Calculated properties

transition-state theory on optB88-vdW//r2SCAN+rVV10 run on bare W(110) surface, (cyclopentadienyl)tris(dimethylamido)hafnium adsorbed on a full inhibitor layer of butylphosphonic acid (bound by BuPO3H2 → PC4H10O3* + ½ H2; 5.4 per nm²), less one molecule per cell,, 1.48 nm² periodic slab model (remark: not checked against measurements; the reference layer relaxed to a lower form; with estimated vibrations) finished: log10 of the first-order rate constant for molecular desorption in s⁻¹ at 150 °C = 10.9, log10 of the first-order rate constant for molecular desorption in s⁻¹ at 250 °C = 12.5
PBEsol ΔSCF on r2SCAN+rVV10 geometries run on a-SiO2 (4.1 OH/nm²), O atom (in C4H10OSi; bonded to C and Si; accepting an H bond from O) of the adsorbed product of the step O-H* + O-Si(nPr)(OMe)2* → (O)2Si(nPr)(OMe)* + MeOH (earlier: Si(nPr)(OMe)3 binds at O-H and loses OMe as MeOH), adsorption density 0.69 nm⁻² (remark: not checked against measurements; one small patch, and a learned potential made the glass; the surface is metastable, as it has a lower form; the product may have lower forms) finished: core-level O 1s binding-energy shift (relative to O bonded to C and Si in gaseous Si(nPr)(OMe)3) = 0.59 eV
ωB97M-V//ωB97X-D3(BJ) run on splitting of a free LuBr3 molecule into neutral LuBr2 and Br fragments (remark: not checked against measurements) finished: bond strength (BDE, 0 K) = 4.51 eV
r2SCAN+rVV10 run on Sr and Hf co-doped wurtzite AlN (8.33% and 8.33% of cation sites, respectively), zero external stress, random alloy modelled by one Al40Sr4Hf4N48 SQS finished: effective coordination number of aluminum = 3.9, average length of bonds to Al = 1.905 Å, effective coordination number of strontium = 4.1, average length of bonds to Sr = 2.373 Å, effective coordination number of hafnium = 4.1, average length of bonds to Hf = 2.058 Å
LAK on r2SCAN geometries run on amorphous multicomponent oxide with In, Ga and Zn cations in a mole ratio of 3:1:2, In atom (bonded to 5 O at 2.05 to 2.45 Å), pristine structure from quench run 7 (remark: such values missed their lab check, which had only other elements; a learned potential made the glass) finished: ¹¹⁵In quadrupolar coupling constant C_Q = -317 MHz
HSE06 ΔSCF on r2SCAN+rVV10 geometries run on hydroxylated m-HfO2(-111) with terminal and bridging OH coverages of 2.3 and 2.3 nm⁻², surface Hf atom (bonded to 6 O, and to Xe of the adsorbate; 1.9 Å below the adsorbate-free surface's top heavy atom) beside reacted XeF2 (split into Xe (on Hf) and 2 × F (on Hf)), adsorption density 0.76 nm⁻² (remark: its lab check passed, but had no case like this; other products may be lower; less sure for a transition metal in a compound) finished: hafnium 4f7/2 core-electron binding energy shift (ΔCEBE) from the same level in the substrate = 0.07 eV
LAK on r2SCAN geometries run on low-density a-InGaZnO4 model with ρ = 5.24 g·cm⁻³, O atom (bonded to 2 Ga and 1 Zn; 2.67 Å from the defect) at an O vacancy holding one H (charge +1; as H on metal; the missing O was bonded to 2 Ga and 1 Zn; nearest metals Ga at 1.8 Å, Ga at 1.9 Å, Zn at 2.6 Å, Zn at 3.0 Å and Zn at 3.2 Å) (remark: such values missed their lab check; a learned potential made the glass; the sign means little, as η is near 1) finished: oxygen-17 quadrupolar coupling C_Q = 4.76 MHz
RPBE on r2SCAN+rVV10 geometries run on wurtzite Al0.67Sc0.33N(0001) film sandwiched between two Mo(110) electrodes under short-circuit boundary conditions, 8 cation planes thick, ordered alloy with zigzag chains of the rarer cation, bcc Mo strained to fit the film, abrupt single-domain model, with 2/3 N added for each outermost cation at its top interface (remark: not checked against measurements; an electrode reconstructed; such voltages were far off in lab checks, mostly with the wrong sign) finished: built-in potential V_bi (n-type Schottky barrier at the top electrode minus that at the bottom, at D = 0) = 0.46 V
r2SCAN-D4//PBE0-D3(BJ) run on the gas-phase reaction Si(OMe)4 + H2S → Si(OMe)3(SH) + MeOH (remark: not checked against measurements; the barrier from the reactants' complex may be much higher) finished: Δ‡H (one step, 298 K, from separated reactants) = 114.0 kJ/mol
PBEsol (partly with r2SCAN force constants) + T-matrix and Boltzmann transport run on rutile tin dioxide, substitutional scandium on the tin site, charge state -1, free-carrier scattering neglected, defect concentration 1 × 10²⁰ cm⁻³ (remark: the same calculation in r2SCAN missed its lab check on dopants that give free carriers; the defect's scattering is probably a little low) finished: mode-averaged phonon-defect scattering rate at ν = 1.5 THz = 0.43 ns⁻¹, mode-averaged phonon-defect scattering rate at ν = 2 THz = 1.3 ns⁻¹, mode-averaged phonon-defect scattering rate at ν = 3 THz = 9.3 ns⁻¹, mode-averaged phonon-defect scattering rate at ν = 4 THz = 27 ns⁻¹, mode-averaged phonon-defect scattering rate at ν = 6 THz = 33 ns⁻¹, mode-averaged phonon-defect scattering rate at ν = 8 THz = 53 ns⁻¹
rev-vdW-DF2 run on cyclopentadienyl on the Mo(111) surface, periodic surface cell of 1.55 square nanometres finished: work function at a coverage of 2.6 per nm² = 3.56 eV, q_Bader per adsorbate (average, 2.6 nm⁻²) = -0.91 e, work function at a coverage of 3.9 per nm² = 3.51 eV, q_Bader per adsorbate (average, 3.9 nm⁻²) = -0.69 e, work function at a coverage of 4.5 per nm² = 3.80 eV, q_Bader per adsorbate (average, 4.5 nm⁻²) = -0.84 e
B2GP-PLYP-D3(BJ)//ωB97X-D3(BJ) run on gas-phase dissociation MoCl(PMe3) → Mo(PMe3) + Cl (remark: not checked against measurements; a ground state's spin is unsure) finished: bond strength (BDE, 0 K) = 5.09 eV